First-principles data

A (112̄0) surface slab of MgYAu₄Zn₂ intermetallic (ca. 9 Å thick, outermost gold exchanged for cadmium) was studied in HISS, where its work function equals 4.09 eV.